DFT results

When K on Pb's site in galena (PbS) (Fm-3m) is calculated with HSE06 (remark: this method missed its lab check), the upper limit of the stable charge-state range is 0.00 e and the minimum stable charge state is -1 e.